Simulation summary

Q: What does rev-vdW-DF2 on r2SCAN+rVV10 geometries give for the reaction Ge-S + NH3 → Ge-NH2 + H-S of one molecule with one Ge-S bond in vitreous GeS2 (single reaction site picked for a low TS: breaking bond 2.14 Å, first shell of attacked Ge 3 S, first shell of leaving S 2 Ge, angle at leaving atom 100°) (remark: the same calculation in r2SCAN+rVV10 missed its lab check on reaction energies; a learned potential made the glass; the attacked bond doesn't fully break)?
A: The net reaction energy E_rxn (reference: molecule in vacuum and empty glass matrix, negative values favorable) is -0.53 eV.

Task: estimate the r2SCAN+rVV10//rev-vdW-DF2 result for the reaction CH3CH2OH* → CH2CH2OH* + H* on Ir(111) precovered with 7.8 Cl per nm² (1.03 nm² cell) (remark: not checked against measurements; the layer rearranges into a higher form than its reference, and a lower one may exist; the search may have missed a lower arrangement of the layer).
Answer: reaction energy with each species adsorbed separately 1.00 eV

Q: What does rev-vdW-DF2 give for the reaction CH3C(C)C(C)CH3* → 2 CH3CC* on Ru/Si-terminated CsCl-type RuSi(110) precovered with 14.4 Si per nm² (0.97 nm² surface supercell) (remark: not checked against measurements; the surface itself rearranges; the layer rearranges into a higher form than its reference, and a lower one may exist)?
A: The reaction energy with each species adsorbed separately is 1.25 eV.

Task: estimate the r2SCAN+rVV10//rev-vdW-DF2 result for the reaction SiH3CH3* → CH3* + SiH3* on Si-terminated CoSi2(111) precovered with 1.3 iPr-amd per nm² (1.49 nm² cell, iPr-amd: N,N'-diisopropylacetamidinate) (remark: not checked against measurements).
Answer: reaction energy with each species adsorbed separately -0.79 eV

Q: What does HSE06-D3(BJ)//r2SCAN+rVV10 give for the reaction O-H* + Si2Cl6 → O-Si(SiCl3)Cl2* + HCl (first ligand exchange; SiCl3 = trichlorosilyl) on wurtzite ZnO(10-10) with a hydroxylated surface: terminal OH 3.0 nm⁻², bridging OH 3.0 nm⁻², H2O 3.0 nm⁻² (surface cell area 1.34 nm²) (remark: not checked against measurements)?
A: The E(separated products) − E(separated reactants) is -1.02 eV, the E(adsorbed products) − E(separated reactants), before desorption is -1.19 eV and the ΔE_des of the gaseous product is 0.16 eV.

Task: estimate the RPBE//rev-vdW-DF2 result for the reaction AlCpCl2* → AlCl2* + (Cp)* on Al/Cu-terminated θ-CuAl2(101) (remark: this method puts whole depositions too far uphill).
Answer: reaction energy with each species adsorbed separately 0.15 eV

Q: What does PBE0-D3(BJ) on r2SCAN+rVV10 geometries give for the reaction C=C + HCl → C(Cl)-CH of one molecule with one C=C bond in hydrogenated amorphous carbon (a-C:H) with 36% H (modelled as C96H54) (mean over 3 typical bonds) (remark: the same calculation in r2SCAN+rVV10 missed its lab check on reaction energies; the glass is a bond-switching model)?
A: The net reaction energy E_rxn (reference: molecule in vacuum and empty glass matrix, negative values favorable) is 1.03 eV.

Task: estimate the RPBE//rev-vdW-DF2 result for the reaction ZrI2* + H* → ZrI* + HI* on Al-terminated D023-ZrAl3(110) (remark: this method puts whole depositions too far uphill).
Answer: reaction energy with each species adsorbed separately 1.77 eV

Task: estimate the r2SCAN+rVV10//rev-vdW-DF2 result for the dissociation of RhO(chd)* into RhO* and chd* on Rh(100) (chd: 1,3-cyclohexadiene) (remark: this method puts whole depositions too far uphill).
Answer: reaction energy with each species adsorbed separately -0.08 eV

Task: estimate the RPBE//rev-vdW-DF2 result for the reaction Hf(NH3)Br2* → Hf(NH3)Br* + Br* on Hf/N-terminated HfN(100) (remark: this method puts whole depositions too far uphill).
Answer: reaction energy with each species adsorbed separately 0.44 eV

Task: estimate the optB88-vdW//rev-vdW-DF2 result for the reaction TiCl4* + Si* → TiCl3* + SiCl* on Si/Ti-terminated Ti5Si3(0001) (remark: this method puts whole depositions too far uphill; the program warned about an electronic state).
Answer: reaction energy with each species adsorbed separately -0.72 eV

Q: What does RPBE//rev-vdW-DF2 give for HCOOH(ad) → COOH(ad) + H(ad) on Cp/Mo(321) (Cp precoverage 2.4 × 10¹⁴ cm⁻²) (1.67 nm² surface supercell) (remark: not checked against measurements; the layer has a lower arrangement that the search missed)?
A: The reaction energy with each species adsorbed separately is -0.41 eV.

Q: What does r2SCAN+rVV10//rev-vdW-DF2 give for Si3H8* → SiH3SiH2SiH2* + H* on a CoSi(100) slab (Co/Si-terminated) with a preadsorbed EtCp coverage of 1.9 nm⁻² (1.56 nm² surface supercell) (remark: not checked against measurements; it may split as it lands; the slab's lower magnetic state isn't used)?
A: The reaction energy with each species adsorbed separately is -0.69 eV.

Task: estimate the rev-vdW-DF2 result for AlH(CH2CHCH2)* → Al(CH2CHCH2)* + H* on the Al-terminated NiAl(100) surface (remark: this method puts whole depositions too far uphill).
Answer: reaction energy with each species adsorbed separately -0.14 eV

Q: What does ωB97M-V//r2SCAN+rVV10 give for the etch step *GaCl + Cl2(g) → *GaCl-Cl + Cl (on 1 N), where Cl is shared with Ga (Cl2 splitting its Cl-Cl bond; once the site has reacted with 1 Cl2) on bare GaN(10-10) (0.99 nm² cell) (remark: not checked against measurements; other bonds change too; the product is barely a minimum; the product isn't quite the equation's)?
A: The energy of reaction, separated reactants to product is -2.40 eV.

Q: What does r2SCAN+rVV10 give for the reaction Ga(C2H5)2* → GaC2H5* + H* + C2H4(g) (β-hydride elimination; the group's β H atom goes to a surface Ge atom that is three or more bonds from its site) at the two atoms of one dimer (Ge-Ga(C2H5)2 and Ge-H) on otherwise uncovered germanium (001) surface with 2×1 periodicity (surface cell area 2.56 nm²) (remark: not checked against measurements; the surface rearranged as it relaxed)?
A: The reaction energy to the separated products is 0.60 eV, the reaction energy, final state = products on the surface before desorption is 0.17 eV and the ΔE_des of the gaseous product is 0.44 eV.

Task: estimate the r2SCAN on r2SCAN+rVV10 geometries result for the reaction Si-N + H2S → Si-SH + H-N of one molecule with one Si-N bond in amorphous SiOCN with 11% H (modelled as Si40O40N18C10H14) (at one 1.72 Å bond picked for a low transition state, with the attacked Si bonded to 1 O and 3 N, and the leaving N to 1 H and 2 Si at angles of 116° and 116° to the bond) (remark: the same calculation in r2SCAN+rVV10 missed its lab check on reaction energies; the glass is a bond-switching model; the attacked bond doesn't fully break).
Answer: net reaction energy E_rxn (reference: molecule in vacuum and empty glass matrix, negative values favorable) 0.28 eV

Q: What does RPBE//r2SCAN+rVV10 give for the etch step (*N)2(*NH)SiF + HF(g) → (*N)(*NH)SiF2 + *NH (HF breaking the Si-N back bond (to *N)) on amorphous Si3N4 with 4.3 NH2 and 4.3 NH per nm² (at the Si that starts bonded to F at 1.61, N at 1.70, N at 1.78 and N at 1.82 Å, whose 1.78 Å bond breaks, 1.16 nm² cell) (remark: not checked against measurements; one patch of a glass that a learned potential made; one site of one small amorphous model; the surface is metastable, as it has a lower form)?
A: The reaction energy from separated reactants to product at the most favorable site found is -1.71 eV.

Q: What does RPBE//rev-vdW-DF2 give for SiHCl2* → SiHCl* + Cl* on the Si/Ti-terminated C54-TiSi2(131) surface (lattice parameters a < b < c) (remark: not checked against measurements)?
A: The reaction energy with each species adsorbed separately is -0.94 eV.

Q: What does r2SCAN+rVV10 give for the reaction (O)2Zr(NEtMe)2* + H2O → (O)2Zr(NEtMe)(OH)* + HNEtMe (co-reactant's ligand exchange; following O-H* + Zr(NEtMe)4 → O-Zr(NEtMe)3* + HNEtMe and then O-H* + O-Zr(NEtMe)3* → (O)2Zr(NEtMe)2* + HNEtMe; the grafted Zr is bonded to four O of the surface) on hydroxylated monoclinic ZrO2(-111) with 4.5 bridging OH/nm² (surface cell area 1.33 nm²) (remark: not checked against measurements; the reference surface relaxed to a lower form)?
A: The overall reaction energy at the best site found, separated reactants to separated products is -0.62 eV.

Q: What does rev-vdW-DF2 give for the step SiI2OH* → SiI2* + OH* on the tetragonal polymorph of MoSi2, (110) facet, Mo/Si-terminated (remark: not checked against measurements)?
A: The reaction energy with each species adsorbed separately is 0.53 eV.

Task: estimate the optB88-vdW//rev-vdW-DF2 result for the reaction Pt(MeCp)(CH3)3* + H* → Pt(MeCp)(CH3)2* + CH4* on Pt(111) (remark: this method puts whole depositions too far uphill; an adsorbate's ring lies on the surface, and has nearly left its metal).
Answer: reaction energy with each species adsorbed separately -2.01 eV

Q: What does r2SCAN+rVV10//rev-vdW-DF2 give for the reaction Ru(acac)2(CO)2* → Ru(CH3C(O)CHC(CH2)O)(acac)(CO)2* + H* on Ru(10-11) (acac: acetylacetonate) (remark: this method puts whole depositions too far uphill)?
A: The reaction energy with each species adsorbed separately is -0.92 eV.

Q: What does HSE06-D3(BJ)//r2SCAN+rVV10 with a ωB97M-V cluster correction give for the etch step (*Ge)GeCl3 → *GeCl + GeCl2(g) (GeCl2 leaving; once the site has reacted with 2 HCl) on Si0.5Ge0.5(100)-(2×1), with one Cl on each dimer atom (at the Ge that starts bonded to Cl at 2.15, Cl at 2.15, Cl at 2.16 and Ge at 2.49 Å, whose 2.15 Å bond breaks, whose 2.49 Å bond breaks, 1.22 nm² cell) (remark: not checked against measurements; includes the strain of a crowded layer; may include the relief of strain in an etched pit; one random arrangement of the alloy)?
A: The energy of reaction to the adsorbed products, before desorption is -0.04 eV.

Task: estimate the RPBE//rev-vdW-DF2 result for NiCl2* → NiCl* + Cl* on Ni(111) (remark: this method puts whole depositions too far uphill).
Answer: reaction energy with each species adsorbed separately 0.12 eV

Q: What does RPBE//r2SCAN+rVV10 give for the reaction Ga (adatom) + As (top layer) → Ga (top layer) + As (adatom) (an adatom's exchange into the top layer) on adsorbate-free As-terminated Si(001) surface with 2×1 periodicity (surface cell area 2.36 nm²) (remark: not checked against measurements)?
A: The ΔrE is 0.34 eV.

Task: estimate the rev-vdW-DF2 result for the reaction Ni(CH3N(CH3)CH2C(CH3)O)* → Ni* + CH3N(CH3)CH2C(CH3)O* on Ni/Si-terminated NiSi(010) (axes b < a < c) (remark: this method puts whole depositions too far uphill).
Answer: reaction energy with each species adsorbed separately -0.21 eV

Q: What does RPBE//rev-vdW-DF2 give for the reaction Al(CH3CH(CH2)CH3)3Cl* → Al(CH3CH(CH2)CH3)3* + Cl* on Al-terminated RuAl(100) (remark: this method puts whole depositions too far uphill)?
A: The reaction energy with each species adsorbed separately is 0.17 eV.

Q: What does RPBE//r2SCAN+rVV10 give for the reaction O-AlMeCl* + H2O → O-AlMe(OH)* + HCl (co-reactant's ligand exchange; following O-H* + AlMe2Cl → O-AlMeCl* + CH4; the grafted Al is bonded to one O and one OH of the surface) on (101) face of α-cristobalite (SiO2) bearing 4.9 single silanols (≡Si–OH) per square nanometre (1.63 nm² surface cell) (remark: not checked against measurements)?
A: The net energy change from isolated reactants to isolated products is 0.12 eV, the energy of reaction with all products still adsorbed, relative to the isolated reactants is 0.05 eV and the energy required to desorb the gaseous product is 0.07 eV.

Task: estimate the r2SCAN+rVV10 result for the etch step H(g) → H (on the site's neighbour Si), with the surface's Si-Si parted (the first reaction of H• near the Si-Si chain bond of (*Si)(*SiH)2SiH) on H/Si(110) at a coverage of one H on every top-layer Si atom (1.25 nm² supercell) (remark: not checked against measurements).
Answer: relative energy of the product (separated reactants = 0) -0.94 eV

Q: What does optB88-vdW//rev-vdW-DF2 give for the reaction Ni(Me-amd)* → Ni* + Me-amd* on Al-terminated Ni2Al3(10-11) (Me-amd: N,N'-dimethylacetamidinate) (remark: this method puts whole depositions too far uphill)?
A: The reaction energy with each species adsorbed separately is -0.26 eV.

Task: estimate the HSE06-D3(BJ)//r2SCAN+rVV10 result for the etch step (*N)(*O)2Si(NH2) + HF(g) + NH3(g) → (*O)2SiF(NH2) + *NH + NH3(g) (HF breaking the Si-N back bond, with NH3 as the proton's relay) on a-Si2N2O slab carrying 1.7 NH2, 3.4 OH and 3.4 NH per nm² of surface (reacting Si: initial d(Si-O) = 1.63, 1.64 Å, d(Si-N) = 1.71, 1.72 Å, 1.72 Å bond broken, 1.18 nm² supercell) (remark: not checked against measurements; its edge-sharing tetrahedra may be unusually reactive; one patch of a glass that a learned potential made; one site of one small amorphous model; the surface is metastable, as it has a lower form).
Answer: net energy change from isolated reactants to isolated products -0.44 eV, reaction energy ΔEr (free reactants to adsorbed products, desorption excluded) -1.16 eV and E_des of the gaseous product 0.71 eV